| crystal | case | method | remark | transition-state energy relative to the neutral passivated site and a hole at the Si$_{0.25}$Ge$_{0.75}$ valence-band maximum [eV] |
|---|---|---|---|---|
| Ge dangling-bond centre with two Ge and one Si neighbours near the interface of SiO$_{2}$ and relaxed Si$_{0.25}$Ge$_{0.75}$(001) | 0.5 Å into the Si0.25Ge0.75 from interface 2, total charge +1, reaction: Ge-H → bare Ge + H in a nearby bond | HSE06 hybrid DFT | one path at one site in one model; this method missed its lab check | 2.64 |